Q: What does ωB97X-D3(BJ) give for gaseous HfOF2⁺ (doublet, cation of: difluorooxohafnium)?
A: The Hf-O distance is 1.936 Å, the Hf-F distance (center to ligand) is 1.849 Å, the F-Hf-F angle is 115 degrees and the F-Hf-O angle is 109 degrees.

Task: estimate the ωB97X-D3(BJ) result for gaseous HfOF⁻ (singlet, anion of: fluorooxohafnium).
Answer: Hf-O distance 1.778 Å, Hf-F distance 1.969 Å and F-Hf-O angle 114 degrees

Task: estimate the B3LYP-D4/C-PCM result for the second intermediate in the aqueous cleavage of the Hf-O bond of Hf(OH)3-OTi(OH)3 (a cluster model of doped or mixed HfO2) by H3PO4 (3 further explicit waters, etchant at 1 mol/L, a path on which the metal first binds the new group; at this point: with the bond whole and a new group other than water on the metal).
Answer: Hf-O distance (bond to the leaving group) 2.174 Å

Q: What does ωB97X-D3(BJ) give for the gas-phase reaction Hf(CH3O)(MeCp)2(CH3) + B(OH)(OSiH3)2 → Hf(OB(OSiH3)2)(MeCp)2(CH3) + CH3OH (second reactant: a molecular model of boron's hydroxyl; surface modeled: silica)?
A: The Hf-O distance (reacting bond in the first reactant) is 1.95 Å, the Hf-O Mayer bond order (reacting bond in the first reactant) is 1.03, the Hirshfeld charge on the Hf in the first reactant is 0.56 e, the H-O distance (reacting bond in the second reactant) is 0.96 Å and the H-O Mayer bond order (reacting bond in the second reactant) is 0.91.

Task: estimate the ωB97X-D3(BJ) result for the gas-phase reaction Hf(CH3)2Cp2 + Si(OH)2(OSiH3)2 → Hf(OSi(OH)(OSiH3)2)(CH3)2Cp + CpH (second reactant: a molecular model of a geminal silanol; surface modeled: silica).
Answer: Hf-O distance (new bond in the first product) 1.97 Å, Hf-O Mayer bond order (new bond in the first product) 0.89, Hirshfeld charge on the Hf in the first product 0.69 e, H-C distance (new bond in the second product) 1.11 Å and H-C Mayer bond order (new bond in the second product) 0.92

Task: estimate the B3LYP-D4/C-PCM result for the third transition state in the aqueous cleavage of the Hf-O bond of Hf(OH)3-OTi(OH)3 (a cluster model of doped or mixed HfO2) by H3PO4 (3 further explicit waters, etchant at 1 mol/L, a path on which the metal first binds the new group; at this point: Hf-O breaks).
Answer: Hf-O distance (bond to the leaving group) 3.245 Å and magnitude of the imaginary frequency 60 cm-1

Q: What does ωB97X-D3(BJ) give for gaseous Hf(OEt)2⁻ (doublet, anion of: diethoxohafnium)?
A: The Hf-O distance (center to ligand) is 1.982 Å and the O-Hf-O angle is 176 degrees.

Q: What does ωB97X-D3(BJ) give for the gas-phase reaction HfCl4 + Si(OH)(OSiH3)3 → Hf(OSi(OSiH3)3)Cl3 + HCl (second reactant: a molecular model of a lone silanol; surface modeled: silica)?
A: The Hf-O distance (new bond in the first product) is 1.91 Å, the Hf-O Mayer bond order (new bond in the first product) is 1.09, the Hirshfeld charge on the Hf in the first product is 0.70 e, the H-Cl distance (new bond in the second product) is 1.28 Å and the H-Cl Mayer bond order (new bond in the second product) is 0.99.

Q: What does B3LYP-D4/C-PCM give for the intermediate in the aqueous cleavage of the Hf-O bond of Hf(OH)3-OAl(OH)2(H2O) (a cluster model of doped or mixed HfO2) by HF with H3O⁺ (3 further explicit waters, etchant at 1 mol/L, its parts already together, a path on which the metal first binds the new group; at this point: with the bond whole and a new group other than water on the metal)?
A: The Hf-O distance (bond to the leaving group) is 2.183 Å, the Hf-F distance (new bond) is 1.981 Å and the angle between the new bond and the bond to the leaving group is 85 degrees.

Q: What does ωB97X-D3(BJ) give for the gas-phase reaction Hf(CH3O)3Cp + Si(OH)(CH3)(OSiH3)2 → Hf(OSi(CH3)(OSiH3)2)(CH3O)3 + CpH (second reactant: a molecular model of a silanol beside a methyl; surface modeled: a low-k organosilicate)?
A: The Hf-O distance (new bond in the first product) is 1.98 Å, the Hf-O Mayer bond order (new bond in the first product) is 0.92, the Hirshfeld charge on the Hf in the first product is 0.85 e, the H-C distance (new bond in the second product) is 1.11 Å and the H-C Mayer bond order (new bond in the second product) is 0.92.

Q: What does B3LYP-D4/C-PCM give for the third intermediate in the aqueous cleavage of the Hf-O bond of Hf(OH)3-OTi(OH)3 (a cluster model of doped or mixed HfO2) by HF2⁻ (3 further explicit waters, etchant at 1 mol/L, a path on which the metal first binds the new group; at this point: with the bond whole and a new group other than water on the metal)?
A: The Hf-O distance (bond to the leaving group) is 2.264 Å.

Q: What does B3LYP-D4/C-PCM give for the second transition state in the aqueous cleavage of the Hf-O bond of Hf(OH)3-OHf(OH)3 (a cluster model of HfO2) by oxalic acid (3 further explicit waters, etchant at 1 mol/L, a path on which the metal first binds the new group; at this point: Hf-O forms)?
A: The Hf-O distance (bond to the leaving group) is 2.169 Å, the magnitude of the imaginary frequency is 91 cm-1, the Hf-O distance (forming bond) is 2.994 Å and the angle between the forming bond and the bond to the leaving group is 59 degrees.